First-principles data

At the r²SCAN level, the β-gold monoselenide (010) surface (3.7 Å film) shows a work function of 4.31 eV.
At the rev-vdW-DF2 level, Ba4Hf3ZrS12 (P-1) shows a computed band gap of 1.16 eV.
According to HSE, the Mg2CdZnO4 (010) surface (Cm) (8.4 Å film) has a computed smallest direct gap of 3.073 eV.
According to GGA-PBE, ordered Ge0.5Si0.5C (R3m) has a lattice constant a of 3.172 Å and a lattice constant c of 16.26 Å.
According to GFN1-xTB (tight binding), a neutral O interstitial in NbWS3Se (P3m1) (24-atom cell) has a density of states within about 0.4 eV of the Fermi level of 0.338 states/eV per atom.
According to r²SCAN, WMn2B4 (Immm) has a density of states within about 0.2 eV of the Fermi level of 0.291 states/eV per atom, a spin polarisation near the Fermi level of -28.77 % and a largest spin moment on one atom of 2.108 μB.
At the r²SCAN level, Cl substituting for C in 2H-SiC (P63mc) (1 in 18) shows a lattice constant a of 3.108 Å, a lattice constant c of 5.121 Å, a mean distance from the doped site to its 4 nearest neighbours of 2.412 Å and a change in volume per atom of 3.675 %.
At the GGA-PBEsol level, Fe at the Ti position (FeTi) in pyrophanite (manganese metatitanate) (R-3) (1 in 8) shows a substitution energy of 5.27 eV.
At the B3LYP level, In9AlGa2Se12 (P31m) shows a computed band gap of 1.58 eV.
At the GGA-PBEsol level, the AgAl4 (10-11) surface (R-3m) (7.5 Å film) shows a mean distance to the nearest neighbour of 2.674 Å, a distance between the film's outermost nuclei of 6.290 Å and a shortest distance between two atoms of 2.650 Å.
At the HSE06@PBE level, YTaO4 (yttrium orthotantalate) (P21) shows a computed band gap of 5.07 eV. When YTaO4 (phase not stated) is measured, the optical gap is 5.1 eV (undoped, absorption and luminescence spectra).
According to GGA-PBEsol, Fe5Co2Ni3 (P2/m) has a lattice constant a of 4.298 Å, a lattice constant b of 2.472 Å, a lattice constant c of 10.24 Å, a density of 8.836 g/cm³, a mean distance to the nearest neighbour of 2.472 Å and a β of the conventional cell of 97.99 °.
At the GGA-PBEsol level, the rutile-type silicon(IV) oxide (110) surface (8.9 Å film) shows an ionization potential of 7.75 eV. Measurements on SiO2 (amorphous) find an ionisation energy of 9.4 eV.
According to HSE, ordered Ge1.5Si1.5N4 (P-6) has a computed widest gap near the Fermi level of 4.553 eV and a computed gap between filled and empty levels of 4.553 eV.
According to SevenNet-l3i5 (machine-learned potential), In at the Al position (InAl) in D019 trititanium aluminide (1 in 6) has a substitution energy of 0.54 eV.
According to GGA-PBEsol, the (10-10) surface of Au2CuSn3 (P-3m1) (11.1 Å film) has a mean distance to the nearest neighbour of 2.671 Å, a distance between the film's outermost nuclei of 9.546 Å and a shortest distance between two atoms of 2.589 Å.